DFT results

| crystal | symmetry | functional | remark | energy relative to the composition-weighted average of LiYSTe and LiScSTe in their P3m1 forms [meV atom⁻¹] |
|---|---|---|---|---|
| Li3YSc2S3Te3 | P31m | HSE06 | doubtful: it includes the strain energy of another functional's geometry | 4.391 |